transition state of the gas-phase ligand metathesis of WF<sub>6</sub> with Zn(C<sub>2</sub>H<sub>5</sub>)<sub>2</sub> yielding W(C<sub>2</sub>H<sub>5</sub>)F<sub>5</sub> and Zn(C<sub>2</sub>H<sub>5</sub>)F, singlet reaction channel
functional: ωB97X-D3(BJ)
unsigned imaginary frequency ν<sub>i</sub>: 103 cm⁻¹
total Hirshfeld charge of the reactant 1 fragment: -0.08 e

transition state of the gas-phase oxygen transfer WO2Cl2 + CO → WOCl2 + CO2, singlet reaction channel
functional: ωB97X-D3(BJ)
unsigned imaginary frequency ν<sub>i</sub>: 497 cm⁻¹
tungsten–carbon interatomic distance for the additional bond joining the reactants: 2.08 Å
MBO of the extra W–C bond between the two reactants: 0.78
total Hirshfeld charge of the reactant 1 fragment: -0.02 e

transition state of the gas-phase ligand metathesis of SiCl(CH<sub>3</sub>)<sub>3</sub> with SiH<sub>2</sub>Cl<sub>2</sub> yielding SiCl<sub>2</sub>(CH<sub>3</sub>)<sub>2</sub> and SiH<sub>2</sub>ClCH<sub>3</sub>, singlet reaction channel
functional: ωB97X-D3(BJ)
unsigned imaginary frequency ν<sub>i</sub>: 144 cm⁻¹
additional inter-reactant Si–Si bond distance: 2.91 Å
Mayer bond order of the additional Si–Si bond between the two reactants: 0.14
total Hirshfeld charge of the reactant 1 fragment: 0.20 e

the transition state of the gas-phase protolysis NbF5 + (CH3)2NNH2 → Nb(CH3N(CH3)NH)F4 + HF, singlet path
functional: ωB97X-D3(BJ)
unsigned imaginary frequency ν<sub>i</sub>: 789 cm⁻¹
total Hirshfeld charge of the reactant 1 fragment: -0.32 e